Calculated properties

With SOGGA, we obtain for BaSr3La4N4Se4 (No. 1) (remark: doubtful: it includes the strain energy of another functional's geometry) an excess enthalpy over a mechanical mixture of Pca21 BaLaNSe and Pca21 SrLaNSe of 9.883 meV per atom.